Computed values

According to r2SCAN+rVV10, an isolated copper adatom on the (110) surface of molybdenum subjected to 1.5% tensile biaxial strain has a shortest interatomic distance to Mo at the equilibrium adsorption site (lowest in energy) of 2.50 Å, a vertical adatom height in the most favourable adsorption site, referenced to the clean surface's outermost atom of 1.85 Å, a Bader charge at the most stable site of -0.29 e and a Hirshfeld spin moment (absolute value) of the adsorbed atom at its global-minimum adsorption site of 0.00 μ_B.
At the optB88-vdW//rev-vdW-DF2 level, C6H6 adsorbed on the Ir(211) surface (remark: the same calculation in rev-vdW-DF2 missed its lab check) shows an adsorption energy ΔE_ads (exothermic negative) of -2.47 eV and a formation energy (reference species: CH4(g), H2(g)) of 3.81 eV.
At the r²SCAN level, cleavage on the (100) plane of TaAl3 (tantalum trialuminide) [#139] (D022 structure, cut between atomic planes 1.92 Å apart, with Ta and Al outermost on both sides) shows a rigid decohesion energy at an opening of 0.15 Å of 0.117 J m⁻², a rigid decohesion energy at an opening of 0.3 Å of 0.417 J m⁻², a rigid decohesion energy at an opening of 0.45 Å of 0.831 J m⁻², a rigid decohesion energy at an opening of 0.6 Å of 1.300 J m⁻², a rigid decohesion energy at an opening of 0.65 Å of 1.461 J m⁻² and a rigid decohesion energy at an opening of 0.8 Å of 1.936 J m⁻².
At the ωB97X-D3(BJ) level, gaseous Ir(Me-amd)(cod)⁻ (doublet, anion of: (1,5-cyclooctadiene)(N,N'-dimethylacetamidinato)iridium) (remark: more diffuse functions might bind the anion more; the ion is at best metastable) shows a charge on the Ir atom from Hirshfeld population analysis (HPA) of 0.22 e, a Hirshfeld charge on the N,N'-dimethylacetamidinato ligand of -0.63 e, a Hirshfeld charge on the 1,5-cyclooctadiene ligand of -0.59 e, a Hirshfeld spin population on the Ir atom of 0.11, a Hirshfeld spin population on the N,N'-dimethylacetamidinato ligand of 0.69 and a Hirshfeld spin population on the 1,5-cyclooctadiene ligand of 0.19.